First-principles data

formula & space group & functional & remark & result \\
\hline
RuMo$_{6}$Ti & No. 123 & r²SCAN & the magnetic order is undecided & site magnetic moment (max.) 0.54 Bohr magnetons; magnetisation μ$_{0M}$ 0.10 T; absolute DOS spin polarization at E$_{F}$ 9 %; ferromagnetic stabilization energy relative to the lowest competing magnetic order 1 meV per magnetic atom \\
CoLi$_{4}$F$_{7}$ & No. 216 & r2SCAN+U & - & site magnetic moment (max.) 3.19 Bohr magnetons; magnetisation μ$_{0M}$ 0.00 T; ferromagnetic stabilization energy relative to the lowest competing magnetic order -2 meV per magnetic atom \\
FeNdGe$_{2}$ & No. 11 & r²SCAN & 4f moments left out & site magnetic moment (max.) 2.02 Bohr magnetons; magnetisation μ$_{0M}$ 0.00 T; absolute DOS spin polarization at E$_{F}$ 0.00 %; ferromagnetic stabilization energy relative to the lowest competing magnetic order -60 meV per magnetic atom \\
FeBaN$_{2}$ & No. 64 & r²SCAN & - & site magnetic moment (max.) 2.51 Bohr magnetons; magnetisation μ$_{0M}$ 0.00 T; ferromagnetic stabilization energy relative to the lowest competing magnetic order -163 meV per magnetic atom \\
FeY$_{3}$O$_{6}$ & No. 148 & r2SCAN+U & - & site magnetic moment (max.) 4.07 Bohr magnetons; magnetisation μ$_{0M}$ 0.00 T; ferromagnetic stabilization energy relative to the lowest competing magnetic order -3.5 meV per magnetic atom \\
Ni$_{2}$Co$_{15}$Ho$_{2}$ & No. 166 & r²SCAN & 4f moments left out & site magnetic moment (max.) 1.90 Bohr magnetons; magnetisation μ$_{0M}$ 1.30 T; absolute DOS spin polarization at E$_{F}$ 65 %; ferromagnetic stabilization energy relative to the lowest competing magnetic order 137 meV per magnetic atom \\
MnNiLiO$_{4}$ & No. 74 & r²SCAN & - & site magnetic moment (max.) 2.49 Bohr magnetons; magnetisation μ$_{0M}$ 0.18 T; ferromagnetic stabilization energy relative to the lowest competing magnetic order -6 meV per magnetic atom \\
copper(II) orthovanadate & No. 2 & r2SCAN+U & - & site magnetic moment (max.) 0.70 Bohr magnetons; magnetisation μ$_{0M}$ 0.00 T; ferromagnetic stabilization energy relative to the lowest competing magnetic order -12 meV per magnetic atom \\
NbY$_{3}$O & No. 221 & r2SCAN+rVV10 & - & site magnetic moment (max.) 0.91 Bohr magnetons; magnetisation μ$_{0M}$ 0.11 T; absolute DOS spin polarization at E$_{F}$ 44 %; ferromagnetic stabilization energy relative to the lowest competing magnetic order 17 meV per magnetic atom \\
Mn$_{3}$LuB$_{2}$ & No. 191 & r²SCAN & - & site magnetic moment (max.) 2.32 Bohr magnetons; magnetisation μ$_{0M}$ 1.08 T; absolute DOS spin polarization at E$_{F}$ 41 %; ferromagnetic stabilization energy relative to the lowest competing magnetic order 47 meV per magnetic atom \\
B19 PdTi & - & r²SCAN & the magnetic order is undecided & site magnetic moment (max.) 0.70 Bohr magnetons; magnetisation μ$_{0M}$ 0.00 T; absolute DOS spin polarization at E$_{F}$ 0.00 %; ferromagnetic stabilization energy relative to the lowest competing magnetic order -2 meV per magnetic atom \\
IrCa$_{3}$NaO$_{6}$ & No. 167 & r²SCAN & - & site magnetic moment (max.) 0.80 Bohr magnetons; magnetisation μ$_{0M}$ 0.00 T \\
Nb2Fe3Ga & P63/mmc & r²SCAN & - & site magnetic moment (max.) 2.40 Bohr magnetons; magnetisation μ$_{0M}$ 0.00 T; absolute DOS spin polarization at E$_{F}$ 0.00 %; ferromagnetic stabilization energy relative to the lowest competing magnetic order -34 meV per magnetic atom \\
InBa$_{2}$O$_{4}$ & No. 139 & r2SCAN+rVV10 & - & site magnetic moment (max.) 0.27 Bohr magnetons; magnetisation μ$_{0M}$ 0.10 T; absolute DOS spin polarization at E$_{F}$ 100 %; ferromagnetic stabilization energy relative to the lowest competing magnetic order 5 meV per magnetic atom \\
RhO2 & P42/mnm & r²SCAN & the magnetic order is undecided & site magnetic moment (max.) 0.33 Bohr magnetons; magnetisation μ$_{0M}$ 0.27 T; absolute DOS spin polarization at E$_{F}$ 22 %; ferromagnetic stabilization energy relative to the lowest competing magnetic order 1 meV per magnetic atom \\
Mn4Fe3Al & R-3m & r²SCAN & - & site magnetic moment (max.) 3.45 Bohr magnetons; magnetisation μ$_{0M}$ 1.46 T; absolute DOS spin polarization at E$_{F}$ 12 %; ferromagnetic stabilization energy relative to the lowest competing magnetic order -82 meV per magnetic atom \\